Relaxed structures from a DFT study of these cases:
- a Ga vacancy with added 3 H near the interface of amorphous Al2O3 on β-Ga2O3(-201)
- a Ga vacancy near the interface of amorphous Al2O3 on β-Ga2O3(-201)

They can include metastable forms and reference structures, such as a clean host or a free molecule. Learned potentials proposed many of the starting structures, and made any amorphous part.

A periodic cell (Al48Ga59O162, charge -1), relaxed in r2SCAN:
269
Lattice="10.5862 0 0 0.3246 10.5813 0 0 0 25.3893" pbc="T T T"
Al 0.465 9.925 0.014
Ga 5.978 8.685 0.117
Ga 3.678 6.667 0.192
Ga 9.887 2.242 0.341
Ga 7.831 0.144 0.407
Ga 1.696 4.233 0.445
O 3.388 4.861 0.794
O 5.455 6.941 0.754
O 7.617 9.072 1.016
O 0.993 2.663 1.073
O 6.219 4.026 1.145
O 0.404 5.514 1.052
O 8.403 6.135 1.131
O 4.769 9.956 1.085
O 9.597 0.462 1.165
O 6.667 1.439 1.25
O 3.887 1.911 1.229
O 2.614 7.7 1.26
O 10.499 8.485 1.281
O 1.856 10.427 1.296
O 8.821 3.384 1.383
Ga 6.467 5.883 1.992
Ga 4.354 3.767 2.067
Ga 2.092 1.602 2.228
Ga 1.05 7.191 2.231
Ga 8.708 8.016 2.161
Ga 3.222 9.277 2.156
Ga 5.082 0.791 2.411
Ga 7.294 2.895 2.472
Ga 9.401 4.943 2.453
Ga 10.861 10.111 2.617
O 2.774 3.221 3.134
O 4.952 5.313 3.097
O 7.137 7.351 3.118
O 9.907 6.71 3.236
O 3.333 0.383 3.286
O 5.529 2.527 3.301
O 7.694 4.63 3.342
O 2.089 6.024 3.383
O 4.315 8.181 3.368
O 1.502 8.83 3.39
O 9.279 9.434 3.426
O 0.643 1.077 3.468
O 10.542 3.919 3.541
O 6.488 10.245 3.47
O 8.355 1.757 3.581
Ga 3.794 6.5 3.925
Ga 6.011 8.525 3.986
Ga 7.824 0.088 4.137
Ga 1.673 4.364 4.057
Ga 10.034 2.261 4.155
Ga 9.769 6.885 5.117
Ga 3.234 0.499 5.159
Ga 5.429 2.642 5.159
Ga 7.614 4.756 5.197
Ga 1.394 8.954 5.246
O 4.947 0.955 5.653
O 7.118 3.074 5.735
O 9.316 5.197 5.707
O 0.878 7.261 5.691
O 3.103 9.396 5.69
O 3.68 6.595 5.816
O 5.899 8.696 5.85
O 2.087 1.705 5.927
O 4.257 3.832 5.858
O 1.523 4.486 5.915
O 6.452 5.955 5.9
O 8.629 8.055 5.929
O 7.735 0.249 5.968
O 9.909 2.394 5.997
O 10.816 10.178 5.958
Ga 4.891 5.388 6.841
Ga 2.722 3.22 6.905
Ga 1.908 6.241 6.944
Ga 4.112 8.359 6.942
Ga 6.309 10.46 6.904
Ga 0.548 1.118 7.017
Ga 8.171 2.021 7
Ga 10.318 4.144 7.003
Ga 7.067 7.494 6.956
Ga 9.273 9.578 7.003
O 4.741 9.957 7.835
O 3.179 4.975 7.881
O 5.284 7.108 7.92
O 2.532 7.764 7.922
O 9.363 0.778 7.999
O 6.619 1.406 7.956
O 0.957 2.913 7.988
O 8.728 3.592 8.002
O 0.389 5.66 8.01
O 7.473 9.221 7.966
O 1.63 0.048 8.163
O 3.764 2.216 8.217
O 5.849 4.303 8.221
O 8.099 6.4 8.17
O 10.334 8.499 8.168
Ga 3.307 0.467 8.818
Ga 5.501 2.547 8.78
Ga 7.554 4.77 8.82
Ga 9.78 6.857 8.767
Ga 1.448 8.972 8.833
Ga 3.61 4.601 9.595
Ga 5.079 7.377 9.813
Ga 7.278 9.409 9.849
Ga 9.219 0.913 9.882
Ga 0.791 3.091 9.861
O 4.048 8.761 10.213
O 0.3 1.427 10.422
O 6.831 7.696 10.359
O 8.979 9.829 10.37
O 2.472 3.552 10.451
O 4.721 5.676 10.451
O 5.817 0.077 10.567
O 3.115 0.769 10.622
O 8.009 2.123 10.612
O 5.249 2.876 10.596
O 9.673 6.949 10.616
O 1.109 9.275 10.565
O 10.197 4.266 10.651
O 7.463 4.912 10.675
Ga 1.371 0.219 11.646
Ga 10.115 8.806 11.596
Ga 4.514 9.919 11.598
Ga 6.439 1.529 11.661
Ga 3.511 2.399 11.739
Ga 8.623 3.637 11.652
Ga 7.833 6.697 11.679
Ga 5.697 4.595 11.797
Ga 10.633 5.744 11.846
O 0.533 7.444 12.514
O 1.933 1.875 12.637
O 8.51 8.215 12.593
O 10.67 10.323 12.63
O 4.764 1.235 12.717
O 6.903 3.295 12.726
O 4.111 3.985 12.652
O 2.968 9.858 12.708
O 7.515 0.477 12.844
O 1.302 4.747 12.788
O 9.022 5.388 12.815
O 6.365 6.102 12.753
O 3.561 6.851 12.816
O 5.688 8.934 12.778
O 9.686 2.635 12.894
Ga 9.217 0.923 13.369
Ga 0.821 3.076 13.371
Ga 2.971 5.293 13.398
Ga 7.357 9.368 13.391
Ga 5.125 7.319 13.464
O 1.253 7.791 13.704
Al 2.673 9.527 14.406
Al 4.63 1.11 14.498
Al 6.832 3.329 14.519
Al 9.059 5.473 14.63
O 6.257 1.718 14.993
O 4.4 10.077 14.986
O 1.219 0.183 15.127
O 8.465 3.835 15.108
O 9.057 0.984 15.216
O 5.616 4.484 15.185
O 2.814 4.941 15.195
O 10.699 5.774 15.204
O 3.509 2.239 15.325
O 0.816 3.009 15.252
O 7.951 6.651 15.349
O 5.309 7.374 15.334
O 7.254 9.479 15.251
Al 0.739 7.465 15.419
O 2.376 8.262 15.602
O 9.981 8.672 15.649
Al 1.86 1.627 15.935
Al 6.356 6.033 15.877
Al 4.023 3.843 16.025
Al 7.247 0.638 16.118
Al 1.227 4.687 16.225
Al 5.463 9.054 16.198
Al 10.506 10.331 16.213
Al 9.517 2.663 16.251
Al 8.358 8.309 16.439
O 5.64 0.18 17.068
O 0.066 1.408 17.102
O 7.894 2.223 17.113
O 10.349 4.054 17.214
O 1.202 6.954 17.262
O 8.655 10.22 17.273
O 2.557 4.138 17.401
O 6.776 5.225 17.398
O 6.689 8.121 17.364
Al 2.37 8.402 17.394
O 2.589 1.104 17.548
O 4.02 9.127 17.469
O 5.003 3.458 17.641
O 1.022 9.588 17.557
O 9.112 7.148 17.746
Al 4.101 0.235 17.931
Al 6.87 3.378 18.082
Al 1.052 0.557 18.303
Al 8.025 5.911 18.378
Al 10.669 7.37 18.619
Al 3.73 4.106 18.681
Al 7.753 0.568 18.799
Al 10.113 4.096 18.93
O 8.355 4.255 19.004
Al 6.612 8.304 19.119
O 6.568 1.926 19.202
O 2.242 8.015 19.44
O 10.65 5.737 19.545
O 4.135 5.551 19.636
O 4.34 0.481 19.699
O 7.529 9.652 19.73
O 7.388 6.8 19.753
O 4.964 8.334 19.795
O 9.111 0.705 19.885
O 0.405 2.887 19.873
O 10.306 8.574 19.894
O 1.151 0.238 19.969
O 3.441 2.963 20.005
Al 3.64 7.185 20.097
Al 5.17 2.084 20.306
Al 1.894 3.077 20.82
Al 1.235 9.144 20.774
Al 9.039 9.619 20.849
Al 4.397 9.725 20.791
Al 10.486 1.29 20.905
O 5.785 3.728 20.988
Al 4.993 5.293 21.339
Al 0.293 5.823 21.286
Al 7.942 6.49 21.403
O 1.625 4.663 21.671
O 2.885 9.421 21.739
O 9.21 5.239 21.831
O 4.053 6.85 21.794
O 0.928 7.328 21.933
O 8.636 8.024 21.901
O 10.575 10.236 21.898
O 5.381 1.49 22
O 1.547 1.84 21.966
O 6.371 6.228 22.106
O 5.486 9.344 22.126
O 9.468 2.208 22.237
O 8.127 10.536 22.328
Al 6.144 0.079 22.753
Al 5.592 3.148 22.78
O 4.262 4.41 22.776
Al 5.459 7.645 22.823
Al 8.876 3.738 22.896
Al 9.249 0.642 23.212
Al 2.619 4.76 23.164
O 7.185 3.706 23.498
Al 3.101 9.413 23.53
Al 8.619 8.302 23.648
Al 1.735 1.72 23.681
Al 0.981 7.382 23.676
O 6.911 7.977 23.973
O 3.057 0.53 24.088
O 2.051 3.407 24.153
O 2.174 6.142 24.192
O 9.872 7.045 24.196
O 4.247 8.149 24.178
O 1.522 8.956 24.229
O 0.235 1.021 24.35
O 5.269 2.423 24.421
O 9.758 4.155 24.387
O 9.415 9.723 24.392
O 6.209 10.506 24.509
O 8.265 1.666 24.665
Al 4.489 0.968 25.144
Al 6.827 2.877 25.15
Al 9.6 5.667 25.269

A periodic cell (Al48Ga59O162, charge -3), relaxed in r2SCAN:
269
Lattice="10.5862 0 0 0.3246 10.5813 0 0 0 25.3893" pbc="T T T"
Al 0.475 9.934 0.037
Ga 5.98 8.683 0.124
Ga 3.689 6.657 0.229
Ga 7.844 0.143 0.42
Ga 9.894 2.243 0.356
Ga 1.707 4.228 0.466
O 3.403 4.848 0.802
O 5.468 6.932 0.759
O 7.633 9.063 1.007
O 1.008 2.65 1.069
O 6.224 4.018 1.147
O 0.419 5.509 1.06
O 4.782 9.954 1.095
O 9.61 0.461 1.171
O 6.672 1.435 1.249
O 3.903 1.906 1.237
O 8.407 6.127 1.154
O 2.618 7.701 1.275
O 10.509 8.489 1.302
O 1.866 10.425 1.311
O 8.82 3.386 1.383
Ga 6.48 5.874 2.015
Ga 4.367 3.753 2.085
Ga 2.098 1.592 2.244
Ga 8.713 8.02 2.19
Ga 3.229 9.272 2.192
Ga 1.06 7.193 2.277
Ga 5.085 0.787 2.442
Ga 7.297 2.886 2.492
Ga 9.399 4.943 2.494
Ga 10.865 10.105 2.645
O 2.78 3.21 3.131
O 4.959 5.306 3.1
O 7.141 7.354 3.125
O 3.337 0.38 3.301
O 5.529 2.526 3.32
O 7.68 4.628 3.344
O 9.915 6.71 3.257
O 2.114 6 3.38
O 4.335 8.162 3.368
O 1.51 8.828 3.415
O 9.274 9.444 3.437
O 0.646 1.075 3.475
O 10.559 3.892 3.524
O 6.508 10.231 3.466
O 8.37 1.737 3.571
Ga 3.812 6.485 3.962
Ga 6.019 8.521 4.021
Ga 1.686 4.345 4.076
Ga 7.822 0.089 4.189
Ga 10.037 2.251 4.187
Ga 3.232 0.511 5.198
Ga 5.405 2.652 5.206
Ga 7.573 4.757 5.218
Ga 9.778 6.862 5.17
Ga 1.407 8.943 5.297
O 4.964 0.938 5.635
O 7.122 3.05 5.705
O 9.301 5.155 5.65
O 0.907 7.232 5.664
O 3.127 9.387 5.671
O 3.701 6.588 5.826
O 4.239 3.837 5.914
O 1.52 4.444 5.909
O 6.434 5.962 5.922
O 5.926 8.695 5.869
O 7.734 0.249 6.009
O 2.078 1.691 5.973
O 9.898 2.362 6.013
O 8.65 8.056 5.958
O 10.814 10.161 5.987
Ga 4.134 8.352 6.939
Ga 8.138 2.011 7.041
Ga 2.701 3.237 7.013
Ga 10.299 4.1 6.98
Ga 4.865 5.387 6.954
Ga 1.912 6.212 6.956
Ga 7.089 7.482 6.997
Ga 6.317 10.488 6.962
Ga 0.56 1.079 7.086
Ga 9.306 9.547 7.088
O 4.747 9.942 7.836
O 0.319 5.642 7.876
O 5.308 7.122 7.937
O 2.558 7.763 7.878
O 9.35 0.76 8.034
O 6.559 1.463 7.982
O 0.934 2.88 8.009
O 8.726 3.576 7.99
O 3.124 5.01 7.951
O 7.495 9.229 8.005
O 3.758 2.141 8.17
O 5.919 4.311 8.168
O 8.153 6.407 8.189
O 10.39 8.463 8.227
O 1.938 10.54 8.22
Ga 3.29 0.437 8.813
Ga 5.403 2.654 8.799
Ga 7.585 4.779 8.815
Ga 9.867 6.811 8.854
Ga 1.522 8.835 8.982
Ga 5.073 7.363 9.836
Ga 9.209 0.912 9.921
Ga 0.782 3.101 9.9
Ga 2.885 5.27 9.857
Ga 7.306 9.386 9.9
O 4.014 8.759 10.198
O 1.525 6.363 10.263
O 0.296 1.422 10.444
O 2.496 3.538 10.377
O 4.602 5.675 10.398
O 6.804 7.694 10.398
O 8.987 9.837 10.451
O 5.831 0.049 10.614
O 3.123 0.772 10.617
O 8.029 2.14 10.643
O 5.29 2.842 10.636
O 10.168 4.287 10.623
O 7.415 4.915 10.657
O 9.556 7.011 10.667
O 1.083 9.283 10.661
Ga 6.438 1.574 11.649
Ga 0.32 5.916 11.641
Ga 4.51 9.944 11.562
Ga 1.346 0.254 11.653
Ga 3.5 2.456 11.66
Ga 8.644 3.72 11.667
Ga 5.645 4.598 11.68
Ga 7.861 6.674 11.709
Ga 10.126 8.757 11.699
O 1.943 1.897 12.63
O 8.447 8.236 12.642
O 4.748 1.285 12.727
O 6.899 3.335 12.735
O 4.102 4.007 12.655
O 6.298 6.101 12.706
O 2.951 9.863 12.686
O 10.683 10.321 12.73
O 1.278 4.76 12.823
O 9.023 5.402 12.786
O 0.42 7.471 12.836
O 5.611 8.947 12.801
O 7.471 0.517 12.88
O 9.668 2.646 12.878
O 3.424 6.901 12.954
Ga 9.186 0.951 13.341
Ga 0.796 3.086 13.361
Ga 2.955 5.256 13.422
Ga 5.076 7.296 13.424
Ga 7.291 9.401 13.364
Al 2.795 9.735 14.386
Al 4.655 1.233 14.492
Al 6.858 3.399 14.508
Al 9.119 5.501 14.573
Al 0.531 7.633 14.564
O 6.276 1.792 15.047
O 4.45 10.179 14.987
O 8.502 3.886 15.127
O 2.136 8.25 15.137
O 1.296 0.225 15.189
O 9.067 1.017 15.204
O 0.716 2.92 15.213
O 5.64 4.542 15.214
O 10.747 5.969 15.16
O 7.247 9.52 15.239
O 2.835 5.035 15.256
O 8.012 6.689 15.336
O 5.338 7.406 15.309
O 3.515 2.317 15.369
O 9.984 8.761 15.417
Al 6.413 6.085 15.881
Al 1.851 1.723 15.981
Al 7.306 0.669 16.088
Al 4.036 3.918 16.067
Al 5.56 9.072 16.138
Al 10.509 10.363 16.141
Al 9.634 2.73 16.2
Al 1.343 5.168 16.423
Al 8.453 8.312 16.394
Al 2.336 8.321 16.912
O 5.659 0.129 17.104
O 0.098 1.373 17.134
O 7.98 2.225 17.145
O 10.473 4.172 17.195
O 8.719 10.204 17.227
O 6.756 8.105 17.337
O 3.936 9.052 17.275
O 2.633 4.197 17.445
O 6.894 5.273 17.388
O 1.52 6.797 17.358
O 2.599 1.051 17.55
O 1.029 9.434 17.482
O 5.081 3.523 17.669
O 9.307 7.216 17.708
Al 4.085 0.149 17.9
Al 6.954 3.428 18.08
Al 1.078 0.421 18.267
Al 8.177 5.984 18.332
Al 3.803 4.133 18.712
Al 0.327 7.468 18.656
Al 7.795 0.606 18.758
Al 10.2 4.141 18.913
O 8.445 4.304 18.987
Al 6.633 8.323 19.09
O 6.607 1.956 19.196
O 10.713 5.776 19.555
O 4.348 0.465 19.667
O 4.177 5.574 19.668
O 7.471 6.846 19.712
O 2.105 7.927 19.666
O 4.931 8.362 19.717
O 7.541 9.686 19.695
O 1.157 0.202 19.949
O 9.129 0.724 19.878
O 0.441 2.915 19.882
O 10.296 8.611 19.924
O 3.48 2.97 20.013
Al 3.617 7.195 20.103
Al 5.196 2.084 20.28
Al 1.928 3.095 20.82
Al 1.227 9.13 20.845
Al 9.044 9.647 20.836
Al 4.408 9.732 20.791
Al 10.515 1.303 20.882
O 5.806 3.736 20.995
Al 5.028 5.316 21.344
Al 0.33 5.85 21.295
Al 7.987 6.523 21.373
O 1.665 4.684 21.681
O 9.239 5.263 21.83
O 4.094 6.883 21.798
O 2.914 9.46 21.778
O 8.64 8.057 21.919
O 10.597 10.27 21.911
O 5.382 1.49 21.983
O 1.58 1.848 21.959
O 0.894 7.344 22.015
O 6.414 6.255 22.071
O 5.545 9.335 22.08
O 9.497 2.23 22.235
O 8.143 10.579 22.314
Al 6.161 0.087 22.741
Al 5.609 3.15 22.774
O 4.295 4.436 22.789
Al 5.488 7.66 22.82
Al 8.896 3.758 22.889
Al 9.268 0.659 23.21
Al 2.648 4.772 23.182
O 7.202 3.709 23.497
Al 3.112 9.424 23.562
Al 1.748 1.73 23.681
Al 0.983 7.38 23.744
Al 8.633 8.294 23.671
O 6.923 7.971 23.984
O 3.067 0.543 24.108
O 2.066 3.416 24.157
O 2.206 6.152 24.215
O 9.87 7.046 24.244
O 4.278 8.175 24.183
O 1.535 8.962 24.262
O 0.249 1.03 24.354
O 5.288 2.419 24.414
O 9.768 4.162 24.388
O 9.428 9.729 24.39
O 6.212 10.502 24.495
O 8.277 1.666 24.67
Al 4.51 0.968 25.159
Al 6.842 2.878 25.158
Al 9.602 5.654 25.301

A periodic cell (Al48Ga59O162, charge -2, net moment 1 μB), relaxed in r2SCAN:
269
Lattice="10.5862 0 0 0.3246 10.5813 0 0 0 25.3893" pbc="T T T"
Al 0.466 9.931 0.037
Ga 5.973 8.678 0.127
Ga 3.682 6.655 0.228
Ga 7.835 0.14 0.423
Ga 9.884 2.245 0.354
Ga 1.696 4.23 0.458
O 3.389 4.848 0.816
O 5.457 6.932 0.775
O 7.617 9.066 1.024
O 0.994 2.658 1.08
O 0.405 5.509 1.071
O 4.771 9.95 1.104
O 9.6 0.461 1.178
O 3.891 1.906 1.243
O 6.213 4.014 1.161
O 8.394 6.126 1.163
O 6.66 1.43 1.262
O 2.611 7.694 1.284
O 10.497 8.486 1.31
O 1.856 10.423 1.317
O 8.813 3.382 1.399
Ga 6.465 5.876 2.025
Ga 4.352 3.754 2.093
Ga 2.086 1.594 2.241
Ga 8.699 8.019 2.192
Ga 3.219 9.271 2.186
Ga 1.048 7.188 2.269
Ga 5.076 0.786 2.437
Ga 7.282 2.887 2.496
Ga 9.389 4.94 2.492
Ga 10.853 10.105 2.643
O 2.768 3.209 3.15
O 4.946 5.305 3.117
O 7.127 7.355 3.143
O 3.325 0.381 3.303
O 5.515 2.52 3.335
O 9.901 6.709 3.262
O 7.673 4.628 3.358
O 2.093 6.01 3.403
O 4.312 8.17 3.393
O 1.498 8.828 3.418
O 9.263 9.442 3.446
O 0.636 1.074 3.482
O 10.54 3.905 3.549
O 6.482 10.238 3.492
O 8.35 1.744 3.588
Ga 3.796 6.488 3.966
Ga 6.001 8.524 4.028
Ga 1.671 4.349 4.082
Ga 7.808 0.089 4.183
Ga 10.024 2.253 4.179
Ga 3.206 0.521 5.181
Ga 5.39 2.646 5.21
Ga 7.567 4.76 5.223
Ga 9.759 6.875 5.156
Ga 1.389 8.951 5.284
O 4.926 0.942 5.682
O 7.1 3.061 5.731
O 9.286 5.18 5.693
O 0.876 7.252 5.698
O 3.098 9.411 5.707
O 3.679 6.599 5.845
O 4.226 3.844 5.914
O 1.501 4.472 5.927
O 6.416 5.965 5.921
O 8.617 8.06 5.945
O 5.886 8.704 5.889
O 7.707 0.252 6.01
O 2.062 1.714 5.96
O 9.883 2.377 6.012
O 10.793 10.171 5.974
Ga 4.857 5.383 6.943
Ga 4.106 8.352 6.949
Ga 0.525 1.111 7.041
Ga 8.121 2.018 7.042
Ga 2.686 3.251 6.994
Ga 10.293 4.122 6.998
Ga 1.901 6.23 6.966
Ga 7.064 7.486 6.979
Ga 9.263 9.571 7.043
Ga 6.284 10.482 6.982
O 5.29 7.116 7.948
O 2.53 7.783 7.91
O 4.725 9.915 7.922
O 9.332 0.767 8.024
O 6.548 1.454 7.996
O 0.927 2.894 8.009
O 8.725 3.576 8.003
O 3.12 5.019 7.962
O 0.332 5.655 7.952
O 7.471 9.226 8.004
O 1.582 0.01 8.195
O 3.75 2.171 8.166
O 5.905 4.314 8.182
O 8.113 6.405 8.184
O 10.328 8.485 8.201
Ga 3.252 0.494 8.785
Ga 5.404 2.652 8.804
Ga 7.577 4.767 8.819
Ga 9.801 6.839 8.827
Ga 1.438 8.908 8.898
Ga 5.144 7.288 9.835
Ga 9.217 0.896 9.909
Ga 0.79 3.069 9.898
Ga 2.95 5.193 9.855
Ga 7.329 9.37 9.897
O 4.065 8.674 10.285
O 0.31 1.388 10.433
O 2.512 3.488 10.375
O 4.639 5.629 10.419
O 1.603 6.303 10.351
O 6.849 7.669 10.396
O 9.012 9.815 10.441
O 5.845 0.014 10.62
O 3.137 0.723 10.606
O 8.041 2.12 10.639
O 5.301 2.808 10.646
O 10.201 4.266 10.637
O 1.117 9.236 10.633
O 7.442 4.893 10.666
O 9.598 6.984 10.657
Ga 1.362 0.217 11.642
Ga 6.466 1.544 11.65
Ga 4.56 9.97 11.622
Ga 3.516 2.423 11.669
Ga 8.664 3.683 11.667
Ga 5.677 4.556 11.715
Ga 0.287 5.863 11.705
Ga 7.884 6.649 11.719
Ga 10.151 8.729 11.689
O 1.959 1.856 12.62
O 8.477 8.21 12.634
O 4.756 1.227 12.723
O 6.917 3.306 12.74
O 4.118 3.969 12.663
O 6.322 6.076 12.709
O 2.966 9.82 12.68
O 10.706 10.289 12.711
O 1.303 4.715 12.833
O 9.065 5.383 12.785
O 0.447 7.446 12.836
O 5.648 8.913 12.807
O 7.497 0.481 12.868
O 9.691 2.609 12.867
O 3.454 6.859 12.933
Ga 9.21 0.916 13.348
Ga 0.816 3.041 13.374
Ga 2.974 5.221 13.438
Ga 5.099 7.27 13.438
Ga 7.325 9.369 13.382
Al 2.803 9.711 14.391
Al 4.667 1.202 14.505
Al 6.876 3.372 14.523
Al 9.135 5.477 14.59
Al 0.543 7.612 14.575
O 6.29 1.76 15.035
O 4.462 10.146 14.976
O 8.523 3.86 15.116
O 2.152 8.222 15.136
O 1.307 0.205 15.181
O 9.081 0.987 15.202
O 0.731 2.894 15.217
O 5.656 4.517 15.213
O 10.764 5.945 15.156
O 7.262 9.493 15.246
O 2.856 5.017 15.264
O 8.021 6.666 15.331
O 5.347 7.378 15.312
O 3.526 2.292 15.367
O 9.993 8.739 15.417
Al 6.426 6.061 15.892
Al 1.862 1.697 15.992
Al 7.316 0.649 16.098
Al 4.05 3.891 16.08
Al 5.567 9.047 16.148
Al 9.645 2.707 16.209
Al 10.518 10.339 16.152
Al 1.356 5.145 16.435
Al 8.464 8.289 16.408
Al 2.345 8.298 16.919
O 5.663 0.11 17.096
O 0.11 1.351 17.134
O 7.984 2.213 17.129
O 10.481 4.15 17.196
O 8.727 10.183 17.234
O 6.761 8.08 17.34
O 3.947 9.03 17.272
O 2.642 4.169 17.445
O 6.911 5.248 17.391
O 1.526 6.775 17.358
O 1.04 9.418 17.477
O 2.609 1.025 17.553
O 5.09 3.504 17.671
O 9.314 7.191 17.71
Al 4.095 0.126 17.909
Al 6.965 3.404 18.087
Al 1.086 0.401 18.276
Al 8.19 5.956 18.345
Al 3.81 4.112 18.719
Al 0.335 7.441 18.668
Al 7.797 0.572 18.776
Al 10.209 4.115 18.917
O 8.454 4.274 18.99
Al 6.633 8.293 19.098
O 6.614 1.929 19.194
O 10.714 5.752 19.557
O 4.357 0.442 19.672
O 4.18 5.555 19.67
O 7.475 6.819 19.718
O 2.104 7.903 19.664
O 4.93 8.34 19.721
O 7.542 9.656 19.701
O 9.132 0.7 19.887
O 0.448 2.888 19.881
O 10.298 8.589 19.927
O 1.16 0.178 19.956
O 3.485 2.946 20.016
Al 3.616 7.174 20.109
Al 5.204 2.063 20.285
Al 1.933 3.074 20.824
Al 9.047 9.622 20.846
Al 4.408 9.711 20.797
Al 10.519 1.282 20.89
Al 1.227 9.107 20.851
O 5.811 3.718 20.995
Al 5.03 5.298 21.347
Al 0.33 5.829 21.299
Al 7.987 6.503 21.383
O 1.666 4.664 21.682
O 9.24 5.245 21.838
O 4.091 6.863 21.804
O 2.912 9.437 21.781
O 8.639 8.039 21.924
O 10.596 10.249 21.919
O 5.384 1.474 21.989
O 1.577 1.828 21.963
O 0.895 7.326 22.017
O 6.412 6.239 22.078
O 5.541 9.318 22.089
O 9.495 2.214 22.241
O 8.141 10.557 22.322
Al 6.157 0.07 22.748
Al 5.608 3.135 22.775
O 4.293 4.417 22.788
Al 5.485 7.642 22.826
Al 8.892 3.742 22.896
Al 9.264 0.645 23.213
Al 2.648 4.76 23.181
O 7.197 3.7 23.503
Al 3.106 9.41 23.566
Al 1.742 1.718 23.684
Al 0.977 7.368 23.746
Al 8.627 8.288 23.674
O 6.918 7.96 23.993
O 3.059 0.53 24.113
O 2.063 3.405 24.16
O 2.196 6.135 24.222
O 9.863 7.037 24.249
O 4.27 8.158 24.192
O 1.528 8.95 24.269
O 0.242 1.022 24.361
O 5.28 2.412 24.42
O 9.759 4.148 24.404
O 9.419 9.722 24.401
O 6.204 10.493 24.505
O 8.266 1.662 24.68
Al 4.498 0.963 25.159
Al 6.831 2.874 25.161
Al 9.589 5.649 25.305
